formula, symmetry, case, functional, remark, enthalpy of formation [eV atom⁻¹], measured
tetragonal Ag3Al4, #139, -, PET-OMAD-S (machine-learned potential), -, -0.03, -
orthorhombic YReRu2Si2, #65, -, PET-OMat-S (machine-learned potential), -, -0.50, -
fluorite-type Al2Cu, -, relaxed from Fm-3m, LDA, -, -0.21, Al2Cu (I4/mcm): formation enthalpy -9.75 kcal/mol (298 K)
hexagonal GeSe (germanium monoselenide), #186, -, rev-vdW-DF2, -, -0.10, "GeSe (Pnma): formation enthalpy -50.3 kJ/mol (298.15 K, fluorine combustion calorimetry)"
Ni4GeSi3, R3, -, AM05, doubtful: it includes the strain energy of another functional's geometry, -0.45, -
rhombohedral PtSiCSn, #160, -, PBE, doubtful: it includes the strain energy of another functional's geometry, 0.23, -
trigonal In4Se3S, #156, -, rev-vdW-DF2, -, -0.51, -
cubic Zn3Sb2P4, #215, -, rVV10, doubtful: it includes the strain energy of another functional's geometry, 0.20, -
tetragonal ZnCdAl, #99, -, SevenNet-0 (machine-learned potential), -, 0.07, -
NbZr3O8, Pmm2, -, LDA, -, -3.59, -
orthorhombic TaNbN2, #44, -, PET-MAD-S 1.6 (machine-learned potential), -, -1.34, -
hexagonal NbGaP, #189, -, LDA, doubtful: it includes the strain energy of another functional's geometry, -0.38, -